Computed values

Within optB88-vdW//rev-vdW-DF2, the reaction CH3NH* → CH2NH* + H* on Si-terminated NiSi2(111) (remark: not checked against measurements) is found to have a reaction energy (each species adsorbed separately) of 0.62 eV.
Within PBE0-D3(BJ) on r²SCAN+rVV10 geometries, the reaction Si-O + H2 → Si-H + H-O of one molecule with one Si-O bond in amorphous Si2N2O (mean over 3 typical bonds) (remark: the same calculation in r2SCAN+rVV10 missed its lab check on reaction energies; a learned potential made the glass; at some sites the attacked bond doesn't fully break) is found to have a reaction energy (from the free gas and the empty glass, negative if favourable) of 1.91 eV.
the reaction AlHCl2* → AlCl2* + H* on Al/Sc-terminated Al3Sc(111) was studied in optB88-vdW//rev-vdW-DF2 (remark: this method puts whole depositions too far uphill), where its reaction energy (each species adsorbed separately) equals -0.32 eV.
the dissociation of adsorbed Ta(CH3O)3(NH) to adsorbed Ta(CH3O)2(NH) and CH3O on N-terminated ε-TaN(10-11) was studied in r²SCAN+rVV10//rev-vdW-DF2 (remark: this method puts whole depositions too far uphill), where its reaction energy (each species adsorbed separately) equals -0.94 eV.
Within rev-vdW-DF2, the reaction MoOCl4* → MoOCl3* + Cl* on Si-terminated tetragonal MoSi2(112) precovered with 12.1 O per nm² (1.24 nm² cell) (remark: this method puts whole depositions too far uphill; the surface itself rearranges; an adsorbed state may be short-lived; it may split as it lands; the layer has a lower arrangement that the search missed; may include a further rebuilding of the surface; the products may have a lower form, or attract) is found to have a reaction energy (each species adsorbed separately) of 0.46 eV.
The reaction AlMe2(OiPr) → AlMe(OiPr)* + Me* (AlMe2(OiPr) = isopropoxodimethylaluminium) on bare Cu(111) (0.88 nm² cell) was studied in optB88-vdW//r²SCAN+rVV10 (remark: not checked against measurements), where its reaction energy (from the separated reactants to the adsorbed products) equals -0.99 eV.
The reaction O-H* + WF6 → O-WF5* + HF on amorphous SiO2 with 4.1×10¹⁴ OH/cm² (1.45 nm² cell) was studied in r²SCAN+rVV10 (remark: not checked against measurements; one patch of a glass that a learned potential made; the slab has a lower form), where its reaction energy (from the separated reactants to the adsorbed products) equals -0.10 eV, its reaction energy (from the separated reactants to the separated products) equals 0.13 eV and its desorption energy of the gaseous product equals 0.23 eV.
Within r²SCAN+rVV10, the etch step *RuO2Cl + *Cl → RuO2Cl2(g) (the Ru is an adatom, and takes Cl from the terrace) on Ru(0001) with 4.0 Cl per nm² on its terrace (1.01 nm² cell) (remark: not checked against measurements; a structure isn't fully relaxed) is found to have a reaction energy (to the adsorbed product in its lowest form found) of 0.10 eV and a desorption energy of the gaseous product (from its lowest adsorbed form found) of 6.01 eV.
Within HSE06-D3(BJ)//r²SCAN+rVV10, the etch step (*Si)Si(OH)3 + H2O(g) + NH3(g) → *SiH + NH3(g) + Si(OH)4(g) (H2O breaking the last Si-Si back bond, with NH3 as the proton's relay; once the site has reacted with 2 H2O) on slab of Si(111) whose top-layer atoms are each capped with one H (1.15 nm² cell) (remark: not checked against measurements; may include the relief of strain in an etched pit) is found to have a reaction energy (from the separated reactants to the separated products) of -1.22 eV, a reaction energy (from the separated reactants to the adsorbed products, before desorption) of -1.85 eV and a desorption energy of both gaseous products of 0.63 eV.
CHCCH* dissociation into CHC* and CH* on W(110) was studied in r²SCAN+rVV10//rev-vdW-DF2 (remark: not checked against measurements), where its reaction energy (each species adsorbed separately) equals -1.38 eV.
the reaction CCHCO* → CHC* + CO* on Ir(111) was studied in RPBE//rev-vdW-DF2 (remark: not checked against measurements), where its reaction energy (each species adsorbed separately) equals -0.52 eV.
Within rev-vdW-DF2, the surface reaction RhCl(CO)2(ads) + BH2(ads) → Rh(CO)2(ads) + BH2Cl(ads) on Rh(211) (remark: this method puts whole depositions too far uphill) is found to have a reaction energy (each species adsorbed separately) of 0.17 eV.